Calculations on amorphous SiO₂ with one added Co atom (averaged over the lowest-energy site in each cell) with HSE06 on r²SCAN geometries (remark: not checked against measurements; a learned potential made the glass) yield an E(2+/1+) - E_VBM of 2.91 eV, an E(1+/0) - E_VBM of 4.93 eV and an E(0/1−) - E_VBM of 5.71 eV.

With HSE06 on r²SCAN geometries, we obtain for an O atom (bonded to 2 In and 1 Ga; 3.24 Å from the defect) at interstitial H (charge -1; as H on metal; nearest metals Ga at 1.6 Å, Zn at 2.4 Å, In at 2.7 Å, In at 3.3 Å and In at 3.3 Å) in amorphous In-Ga-Zn-O (In:Ga:Zn = 2:1:1) (remark: such values missed their lab check; a learned potential made the glass; usually not the lowest form at this charge) a ¹⁷O quadrupole coupling C_Q (eQV_zz/h) of 5.18 MHz.